{"compound": "wurtzite AlN", "space_group": "P63mc", "system": "S on N's site next to a vacancy of Al, charge +1, spin 3/2, about Cs symmetry, nucleus: N with 4 Al at 1.89 Å, 2.87 Å from the atom with the most spin, mean of 2 alike", "method": "hybrid DFT (HSE06)", "remark": "the ground state is unsure", "¹⁴N principal hyperfine coupling constant (smallest in magnitude) [MHz]": 0.61, "intermediate-magnitude principal value of the ¹⁴N hyperfine tensor [MHz]": 0.64, "largest-magnitude principal value of the ¹⁴N hyperfine tensor [MHz]": 2.97, "core spin-polarisation contribution to the ¹⁴N Fermi contact term [MHz]": -0.71}
{"compound": "wurtzite GaN", "space_group": "P63mc, no. 186", "system": "B_Ga-Mn_Ga, charge -1, spin 5/2, about C1 symmetry, nucleus: N with 3 Ga at 1.91 Å and 1 Mn at 2.08 Å, 2.08 Å from the atom with the most spin", "method": "hybrid DFT (HSE06)", "¹⁴N principal hyperfine coupling constant (smallest in magnitude) [MHz]": 1.16, "intermediate-magnitude principal value of the ¹⁴N hyperfine tensor [MHz]": 1.22, "largest-magnitude principal value of the ¹⁴N hyperfine tensor [MHz]": 2.23, "core spin-polarisation contribution to the ¹⁴N Fermi contact term [MHz]": -0.29}